DFT results

## rhombohedral InAg₂CuLa₄ [R3̄m]
BEEF-vdW results
density of states within about 0.2 eV of the Fermi level: 1.115 states/eV per atom

## WRu2Zn [Fm-3m]
AM05 results
density of states within about 0.2 eV of the Fermi level: 0.161 states/eV per atom
mean Fermi velocity: 5.069 10⁵ m/s
shear modulus (Hill average): 122.6 GPa
Young's modulus (Hill average): 322.6 GPa
elastic constant C11: 427.0 GPa
elastic constant C12: 224.1 GPa

## Sc4Ag2MgAl [R-3m], +2.25% uniaxial strain along [11-20]
GGA-PBEsol results
density of states within about 0.2 eV of the Fermi level: 1.073 states/eV per atom
energy relative to the unstrained cell: 2.645 meV/atom
uniaxial stress, positive in tension: 1.948 GPa

## tetragonal Cu₃Ti₂ [I4/mmm]
DFT-LDA results
density of states within about 0.2 eV of the Fermi level: 1.064 states/eV per atom
largest spin moment on one atom: 0.000 μB

## AlB2-type TaB₂, +3% (101̄0) biaxial strain
HSE results
density of states within about 0.2 eV of the Fermi level: 0.296 states/eV per atom
mean Fermi velocity: 9.985 10⁵ m/s

## monoclinic TiCoScSi₂ [C2/m], +1% (100) biaxial strain
GGA-PBEsol results
density of states within about 0.2 eV of the Fermi level: 0.629 states/eV per atom
energy relative to the unstrained cell: 2.436 meV/atom
mean in-plane stress, positive in tension: 2.743 GPa

## PdAu2 [C2/m]
SG4 results
density of states within about 0.2 eV of the Fermi level: 0.386 states/eV per atom

## NbW₃S₇Se, 2D slab
GGA-PBEsol results
density of states within about 0.2 eV of the Fermi level: 0.363 states/eV per atom

## hexagonal InPt₂ [P6₃/mmc], under 10 GPa
vdW-DF3-opt2 results
density of states within about 0.2 eV of the Fermi level: 0.281 states/eV per atom

## SrMg2InGe [I4mm]
r²SCAN results
density of states within about 0.2 eV of the Fermi level: 0.242 states/eV per atom

## tetragonal Ir₃Si [I4/mcm], +4.5% (001) biaxial strain
r2SCAN+rVV10 results
density of states within about 0.2 eV of the Fermi level: 0.808 states/eV per atom

## tetragonal Ni₃Sr₂Sb₄ [P4̄m2]
PBEsol+SOC results
density of states within about 0.2 eV of the Fermi level: 0.499 states/eV per atom